Computed values

Compound	Space group	Case	Functional	Remark	Result
amorphous Hf0.5Zr0.5O2 on amorphous SiO2	-	Hf atom (bonded to 6 O at 2.01 to 2.40 Å; 5.9 Å into the amorphous Hf0.5Zr0.5O2 from the interface) in a stack	DFT-HSE06	one small model of the interface	intrinsic-atomic-orbital (IAO) charge of Hf (ground state) 1.56 e
gaseous Re(NMe2)	-	name: (dimethylamido)rhenium	ωB97M-V//ωB97X-D3(BJ)	not checked against measurements; includes a large, rough spin-orbit shift	anion vertical detachment energy 0.68 eV
decomposition of adsorbed Al(CH3CH(CH2)CH3)(acac) to adsorbed Al(acac) and CH3CH(CH2)CH3 fragments on CoAl(110) with Al/Co termination	-	acac: acetylacetonate	harmonic transition-state theory on optB88-vdW//rev-vdW-DF2	the same calculation in rev-vdW-DF2 missed its lab check on barriers; the program warned about an electronic state; an earlier saddle may be higher	log10 of the forward rate constant in s⁻¹ (200 °C) 7.0; log10 of the forward rate constant in s⁻¹ (300 °C) 8.5; log10 of the forward rate constant in s⁻¹ (400 °C) 9.4
aqueous cleavage of the Hf-O bond of Hf(OH)3-OTi(OH)3 (a cluster model of doped or mixed HfO2) by F⁻	-	3 additional explicit H₂O, etchant at 1 mol L⁻¹, path starting with binding of the new group at the metal center	r²SCAN-D4/SMD//B3LYP-D4	this method missed its lab check; the metal has fewer neighbors than in many solids, so may react far more easily than its film; the metal may hold too few waters; ωB97M-V's barriers on metals are below measured ones; forms with a further bridge, which can be much lower, were left out	Gibbs energy barrier at 25 °C (largest rise from the reactants or any minimum reached first) 55.5 kJ/mol; log10 of the Eyring rate per bond in s⁻¹ (25 °C, 1 mol/L of etchant) 3.1
fluorinated (-111) facet of m-HfO2 carrying 18.3 F per square nanometre	-	reaction Hf(NH2)3* + F* + NH3(g) → Hf(NH2)4* + HF(g) at a top Hf atom (originally bonded to already come out onto the surface, 6.3 Å from its site, and has 6 F), surface: rebuilt, cell area: 1.31 nm²	RPBE//r²SCAN+rVV10	not checked against measurements; the surface has many rebuilt forms, and lower ones may exist; the surface is metastable, as it has a lower form	reaction energy of the ligand's uptake 1.06 eV
Ga-substituted wurtzite Al0.67Sc0.33N (16.7% cation-site substitution)	-	(0001) film, ε_xx = ε_yy = -1%, single SQS cell (Al24Sc16Ga8N48), lowest unconstrained switching pathway found, 48 f.u. switched	HSE06 on r²SCAN+rVV10 geometries	not checked against measurements	switching barrier 67.4 meV per formula unit
4H-silicon carbide	-	interstitial O next to a Si vacancy defect, 4H polytype, charge +1, spin 1/2, on the hexagonal site of Si, about Cs symmetry, nucleus: Si with 4 C at 1.87 to 1.98 Å, 3.15 Å from the atom with the most spin	DFT-HSE06	a lower, rearranged state exists; the isotropic part lacks core polarization	isotropic ²⁹Si hyperfine coupling a 2.63 MHz; axial ²⁹Si hyperfine coupling b (A∥ = a + 2b) -0.45 MHz
α-Al2O3	R-3c	interstitial Mo, in its lowest form at each charge	DFT-HSE06	not checked against measurements	transition level above valence band (+2/+1) 5.08 eV; pressure coefficient of the transition level's height above the valence band (+2/+1) -9 meV/GPa; pressure coefficient of the transition level's depth below the conduction band (+2/+1) 60 meV/GPa
the gas-phase addition MoOCl3 + BH3 → MoH(BH2O)Cl3	-	-	ωB97M-V//ωB97X-D3(BJ)	not checked against measurements; part of the path wasn't followed, so the barrier may be higher	transition-state enthalpy at 298 K (relative to the separated reactants, doublet path, step 2 of 2) -20.8 kJ/mol
the reaction TaCp(CO)4* → Ta(cyclo[CCHCHCHCH])(CO)4* + H* on Al-terminated Al3Ta(110)	-	-	harmonic transition-state theory on RPBE//rev-vdW-DF2	the reactant is unbound in this method, so this means little	log10 of the forward rate constant in s⁻¹ (200 °C) 4.8; log10 of the forward rate constant in s⁻¹ (300 °C) 6.4; log10 of the forward rate constant in s⁻¹ (400 °C) 7.5
zincblende Si0.5Ge0.5	No. 216	Cu substituting for Si, an ordered alloy, charge 0, spin 1/2, about Cs symmetry, nucleus: Ge with 1 Cu at 2.39 Å and 3 Si at 2.39 to 2.40 Å, with the most spin	r²SCAN on HSE06 geometries	not the lowest state that a search found; not HSE06's ground state; probably depends on the cell's size; a mean over unlike nuclei or directions; sensitive to the k-mesh	net spin on the atom (in its Voronoi cell) 0.183 electrons
the gas-phase ion-pair formation e⁻ + TaF5(thf) → TaF5⁻ + THF⁺ + e⁻	-	thf: tetrahydrofuran	ωB97M-V//ωB97X-D3(BJ)	not checked against measurements	thermochemical threshold energy at 0 K 9.36 eV
a-SiO2 with 4.1 surface OH sites per nm²	-	band of the antisymmetric Si-Cl stretch of Cl bonded to Si (one mode per cell) at the reacting site before the step O-SiHCl2* + H2O → O-SiHCl(OH)* + HCl (earlier: SiHCl3 binds at O-H and loses Cl as HCl), cell covering 1.5 square nanometres	DFT-PBEsol	not checked against measurements; one small patch, and a learned potential made the glass; less sure, as it couples to atoms that were held; rough, from few k-points	infrared intensity (per cell, summed over both in-plane directions) 69 km/mol
nitrided SiO2 on the polar faces of 4H-SiC	-	Si atom (bonded to 4 O at 1.58 to 1.80 Å; 3.0 Å from the defect's centre; 3.8 Å into the amorphous SiO2 from the interface at the Si face (0001) of 4H-SiC) at an O vacancy (charge +2; 5.4 Å into the amorphous SiO2 from the interface at the Si face (0001) of 4H-SiC) in a stack	DFT-HSE06	one small model of the interface; atoms move off their sites	intrinsic-atomic-orbital (IAO) charge of Si (ground state) 1.85 e
gas-phase ion-pair formation e⁻ + CrMe → Cr⁺ + CH3⁻ + e⁻	-	-	CCSD(T)//ωB97X-D3(BJ)	not checked against measurements	thermochemical threshold energy at 0 K 8.71 eV
c-silicon	-	Au on a lattice site, M_tot = 1 μ_B at q = 0, M_tot = 0 μ_B at q = -1	HISS	the spin is unsure; a lower electronic state was found; such values missed their lab check	relaxation energy (charge 0, from the geometry of charge -1) 0.16 eV; Huang Rhys factor (charge 0, from the geometry of charge -1) 9.4; effective phonon energy (charge 0, along the 0/-1 configuration coordinate) 17 meV; relaxation energy (charge -1, from the geometry of charge 0) 0.14 eV; Huang Rhys factor (charge -1, from the geometry of charge 0) 9.0; effective phonon energy (charge -1, along the 0/-1 configuration coordinate) 16 meV